[r²SCAN] a-InZnO (In:Zn = 5:1), 13 O atoms (those within 4 Å of the defect) at an O vacancy holding one H (charge +1; as H on metal; the missing O was bonded to 3 In and 1 Zn; nearest metals In at 2.1 Å, In at 2.2 Å, In at 2.6 Å, Zn at 3.3 Å and In at 3.4 Å) (remark: not checked against measurements; a learned potential made the glass; without the cell's charged background, about 0.2 eV higher per unit of positive charge): mean initial-state O 1s binding-energy shift (relative to the same atoms without the defect) = 0.00 eV
[r²SCAN] a-GaZnO (Ga:Zn = 1:5), 11 non-hydroxyl O atoms (those within 4 Å of the defect) at interstitial H (charge +1; as a hydroxyl; nearest metals Zn at 2.5 Å, Ga at 2.5 Å, Zn at 2.5 Å, Zn at 2.6 Å and Zn at 2.7 Å) (remark: not checked against measurements; a learned potential made the glass; without the cell's charged background, about 0.2 eV higher per unit of positive charge): mean initial-state O 1s binding-energy shift (relative to the same atoms without the defect) = 0.11 eV
[r²SCAN] a-GaZnO (Ga:Zn = 1:2), 13 non-hydroxyl O atoms (those within 4 Å of the defect) at interstitial H (charge +1; as a hydroxyl; nearest metals Zn at 2.3 Å, Zn at 2.4 Å, Ga at 2.6 Å, Zn at 2.7 Å and Zn at 3.1 Å) (remark: not checked against measurements; a learned potential made the glass; includes a lasting rearrangement of the glass; without the cell's charged background, about 0.2 eV higher per unit of positive charge): mean initial-state O 1s binding-energy shift (relative to the same atoms without the defect) = 0.13 eV
[r²SCAN] amorphous In-Ga-Zn oxide (In:Ga:Zn = 1:3:2), 11 O atoms (those within 4 Å of the defect) at an O vacancy (charge +2; the missing O was bonded to 2 Ga and 1 Zn; nearest metals Ga at 2.0 Å, Zn at 2.2 Å, Ga at 2.2 Å, Ga at 2.9 Å and Ga at 2.9 Å) (remark: not checked against measurements; a learned potential made the glass; without the cell's charged background, about 0.2 eV higher per unit of positive charge): mean initial-state O 1s binding-energy shift (relative to the same atoms without the defect) = 0.47 eV
[r²SCAN] a-GaZnO (Ga:Zn = 1:1), 11 non-hydroxyl O atoms (those within 4 Å of the defect) at interstitial H (charge -1; as a hydroxyl; nearest metals Ga at 2.3 Å, Zn at 2.4 Å, Zn at 2.6 Å, Zn at 2.7 Å and Zn at 2.9 Å) (remark: not checked against measurements; a learned potential made the glass; metals trap two of the electrons; without the cell's charged background, about 0.2 eV higher per unit of positive charge): mean initial-state O 1s binding-energy shift (relative to the same atoms without the defect) = -0.02 eV
[r²SCAN] amorphous In-Ga-Zn-O (In:Ga:Zn = 2:3:1), 11 O atoms (those within 4 Å of the defect) at an O vacancy (charge +2; the missing O was bonded to 4 In; nearest metals In at 2.2 Å, In at 2.4 Å, In at 2.6 Å, Ga at 2.7 Å and In at 2.8 Å) (remark: not checked against measurements; a learned potential made the glass; without the cell's charged background, about 0.2 eV higher per unit of positive charge): mean initial-state O 1s binding-energy shift (relative to the same atoms without the defect) = 0.30 eV
[r²SCAN] a-InGaZnO4 obtained at a quenching rate of 3 K ps⁻¹, 11 non-hydroxyl O atoms (those within 4 Å of the defect) at interstitial H (charge +1; as a hydroxyl; nearest metals Ga at 2.4 Å, Zn at 2.5 Å, In at 2.6 Å, In at 3.1 Å and Zn at 3.1 Å) (remark: not checked against measurements; a learned potential made the glass; without the cell's charged background, about 0.2 eV higher per unit of positive charge): mean initial-state O 1s binding-energy shift (relative to the same atoms without the defect) = 0.18 eV
[r²SCAN] a-InGaO (In:Ga = 3:1), 13 O atoms (those within 4 Å of the defect) at an O vacancy (charge +2; the missing O was bonded to 2 In and 1 Ga; nearest metals Ga at 2.0 Å, In at 2.5 Å, In at 3.0 Å, In at 3.2 Å and Ga at 3.4 Å) (remark: not checked against measurements; a learned potential made the glass; includes a lasting rearrangement of the glass; without the cell's charged background, about 0.2 eV higher per unit of positive charge): mean initial-state O 1s binding-energy shift (relative to the same atoms without the defect) = -0.07 eV
[r²SCAN] a-InZnO (In:Zn = 1:1), 9 non-hydroxyl O atoms (those within 4 Å of the defect) at interstitial H (charge -1; as a hydroxyl; nearest metals Zn at 2.4 Å, Zn at 2.5 Å, Zn at 2.6 Å, Zn at 2.8 Å and In at 3.3 Å) (remark: not checked against measurements; a learned potential made the glass; it may ionize in a larger cell; metals trap two of the electrons, and in HSE06 such forms are almost never as stable as charge +1; without the cell's charged background, about 0.2 eV higher per unit of positive charge): mean initial-state O 1s binding-energy shift (relative to the same atoms without the defect) = -0.03 eV
[r²SCAN] amorphous In-Ga oxide (In:Ga = 2:1), 16 non-hydroxyl O atoms (those within 4 Å of the defect) at interstitial H (charge -1; as a hydroxyl; nearest metals Ga at 2.4 Å, In at 2.5 Å, In at 2.7 Å, In at 2.9 Å and In at 3.0 Å) (remark: not checked against measurements; a learned potential made the glass; the structure isn't a minimum in HSE06; it may ionize in a larger cell; metals trap two of the electrons, and in HSE06 such forms are almost never as stable as charge +1; without the cell's charged background, about 0.2 eV higher per unit of positive charge): mean initial-state O 1s binding-energy shift (relative to the same atoms without the defect) = -0.04 eV
[r²SCAN] amorphous In-Ga-Zn-O (In:Ga:Zn = 3:1:1), 13 non-hydroxyl O atoms (those within 4 Å of the defect) at interstitial H (charge +1; as a hydroxyl; nearest metals Ga at 2.4 Å, In at 2.6 Å, Ga at 2.6 Å, In at 2.9 Å and In at 2.9 Å) (remark: not checked against measurements; a learned potential made the glass; without the cell's charged background, about 0.2 eV higher per unit of positive charge): mean initial-state O 1s binding-energy shift (relative to the same atoms without the defect) = 0.12 eV
[r²SCAN] a-GaZnO (Ga:Zn = 5:1), 12 non-hydroxyl O atoms (those within 4 Å of the defect) at interstitial H (charge +1; as a hydroxyl; nearest metals Ga at 2.3 Å, Ga at 2.5 Å, Zn at 2.6 Å, Ga at 2.6 Å and Zn at 3.1 Å) (remark: not checked against measurements; a learned potential made the glass; without the cell's charged background, about 0.2 eV higher per unit of positive charge): mean initial-state O 1s binding-energy shift (relative to the same atoms without the defect) = 0.15 eV
[r²SCAN] amorphous In-Ga-Zn-O (In:Ga:Zn = 5:1:6), 16 O atoms (those within 4 Å of the defect) at an O vacancy with one H 2.4 Å away (charge -1; as H on metal; the missing O was bonded to 1 In and 2 Zn; the metals nearest to the vacant site are Zn at 1.5 Å, Zn at 1.6 Å, In at 2.4 Å, Zn at 2.8 Å and Zn at 2.9 Å) (remark: not checked against measurements; a learned potential made the glass; it may ionize in a larger cell; metals trap two of the electrons, and in HSE06 such forms are almost never as stable as charge +1; without the cell's charged background, about 0.2 eV higher per unit of positive charge): mean initial-state O 1s binding-energy shift (relative to the same atoms without the defect) = -0.04 eV
[r²SCAN] amorphous In-Ga-Zn-O (In:Ga:Zn = 1:2:1), 13 O atoms (those within 4 Å of the defect) at an O vacancy (charge +2; the missing O was bonded to 2 Ga and 2 Zn; nearest metals Ga at 2.1 Å, Zn at 2.2 Å, Zn at 2.5 Å, Ga at 2.6 Å and Ga at 3.4 Å) (remark: not checked against measurements; a learned potential made the glass; without the cell's charged background, about 0.2 eV higher per unit of positive charge): mean initial-state O 1s binding-energy shift (relative to the same atoms without the defect) = 0.36 eV
[r²SCAN] a-InZnO (In:Zn = 1:2), 10 O atoms (those within 4 Å of the defect) at interstitial H (charge -1; as H on metal; nearest metals Zn at 1.6 Å, In at 1.8 Å, Zn at 2.3 Å, Zn at 3.3 Å and In at 3.4 Å) (remark: not checked against measurements; a learned potential made the glass; usually not the lowest form at this charge; without the cell's charged background, about 0.2 eV higher per unit of positive charge): mean initial-state O 1s binding-energy shift (relative to the same atoms without the defect) = -0.11 eV
[r²SCAN] amorphous In-Ga-Zn oxide (In:Ga:Zn = 10:1:1), 11 O atoms (those within 4 Å of the defect) at an O vacancy (charge 0; the missing O was bonded to 2 In and 1 Ga; nearest metals In at 1.7 Å, Ga at 1.8 Å, In at 2.6 Å, Zn at 3.7 Å and Ga at 3.8 Å) (remark: not checked against measurements; a learned potential made the glass): mean initial-state O 1s binding-energy shift (relative to the same atoms without the defect) = 0.02 eV
[r²SCAN] a-InZnO (In:Zn = 1:3), 9 non-hydroxyl O atoms (those within 4 Å of the defect) at interstitial H (charge +1; as a hydroxyl; nearest metals Zn at 2.4 Å, Zn at 2.5 Å, In at 2.6 Å, In at 2.9 Å and Zn at 2.9 Å) (remark: not checked against measurements; a learned potential made the glass; includes a lasting rearrangement of the glass; without the cell's charged background, about 0.2 eV higher per unit of positive charge): mean initial-state O 1s binding-energy shift (relative to the same atoms without the defect) = 0.01 eV
[r²SCAN] amorphous In-Ga-Zn oxide (In:Ga:Zn = 2:1:3), 10 O atoms (those within 4 Å of the defect) at interstitial H (charge -1; as H on metal; nearest metals Zn at 1.7 Å, Zn at 1.8 Å, Zn at 1.9 Å, Ga at 3.5 Å and In at 3.5 Å) (remark: not checked against measurements; a learned potential made the glass; usually not the lowest form at this charge; includes a lasting rearrangement of the glass; without the cell's charged background, about 0.2 eV higher per unit of positive charge): mean initial-state O 1s binding-energy shift (relative to the same atoms without the defect) = 0.08 eV
[r²SCAN] amorphous In-Ga-Zn-O (In:Ga:Zn = 1:4:1), 12 non-hydroxyl O atoms (those within 4 Å of the defect) at interstitial H (charge -1; as a hydroxyl; nearest metals Ga at 2.2 Å, Ga at 2.7 Å, Ga at 2.7 Å, Ga at 2.8 Å and In at 3.0 Å) (remark: not checked against measurements; a learned potential made the glass; metals trap two of the electrons, and in HSE06 such forms are almost never as stable as charge +1; includes a lasting rearrangement of the glass; without the cell's charged background, about 0.2 eV higher per unit of positive charge): mean initial-state O 1s binding-energy shift (relative to the same atoms without the defect) = -0.05 eV
[r²SCAN] In2O3 with an amorphous structure, 11 O atoms (those within 4 Å of the defect) at an O vacancy (charge +2; the missing O was bonded to 4 In; nearest metals In at 2.4 Å, In at 2.4 Å, In at 2.4 Å, In at 2.5 Å and In at 3.1 Å) (remark: not checked against measurements; a learned potential made the glass; without the cell's charged background, about 0.2 eV higher per unit of positive charge): mean initial-state O 1s binding-energy shift (relative to the same atoms without the defect) = 0.25 eV
[r²SCAN] a-InGaO (In:Ga = 1:1), 12 non-hydroxyl O atoms (those within 4 Å of the defect) at interstitial H (charge -1; as a hydroxyl; nearest metals Ga at 2.3 Å, Ga at 2.6 Å, In at 2.6 Å, Ga at 2.6 Å and In at 2.7 Å) (remark: not checked against measurements; a learned potential made the glass; metals trap two of the electrons, and in HSE06 such forms are almost never as stable as charge +1; includes a lasting rearrangement of the glass; without the cell's charged background, about 0.2 eV higher per unit of positive charge): mean initial-state O 1s binding-energy shift (relative to the same atoms without the defect) = 0.13 eV
[r²SCAN] a-InGaO (In:Ga = 1:5), 14 O atoms (those within 4 Å of the defect) at an O vacancy (charge 0; the missing O was bonded to 1 In and 2 Ga; nearest metals In at 1.4 Å, Ga at 1.5 Å, Ga at 2.5 Å, In at 3.4 Å and Ga at 3.6 Å) (remark: not checked against measurements; a learned potential made the glass): mean initial-state O 1s binding-energy shift (relative to the same atoms without the defect) = -0.07 eV
[r²SCAN] a-InGaO (In:Ga = 1:2), 13 non-hydroxyl O atoms (those within 4 Å of the defect) at interstitial H (charge +1; as a hydroxyl; nearest metals Ga at 2.4 Å, Ga at 2.5 Å, In at 2.5 Å, Ga at 2.6 Å and In at 2.8 Å) (remark: not checked against measurements; a learned potential made the glass; without the cell's charged background, about 0.2 eV higher per unit of positive charge): mean initial-state O 1s binding-energy shift (relative to the same atoms without the defect) = 0.17 eV
[r²SCAN] amorphous Ga2O3, 12 non-hydroxyl O atoms (those within 4 Å of the defect) at interstitial H (charge +1; as a hydroxyl; nearest metals Ga at 2.4 Å, Ga at 2.5 Å, Ga at 3.0 Å, Ga at 3.1 Å and Ga at 3.2 Å) (remark: not checked against measurements; a learned potential made the glass; without the cell's charged background, about 0.2 eV higher per unit of positive charge): mean initial-state O 1s binding-energy shift (relative to the same atoms without the defect) = 0.17 eV